{"compound": "Hg7In", "space_group": "#225", "method": "HISS", "mean density of states in a window of roughly ±0.2 eV centred on EF [states/eV per atom]": 0.238, "elastic modulus C11 [GPa]": 4.00, "elastic modulus C12 [GPa]": 23.33, "elastic modulus C44 [GPa]": 4.45}
{"compound": "BeCdO4Sn", "space_group": "#112", "method": "HSE", "mean atomic volume [Å^3/atom]": 14}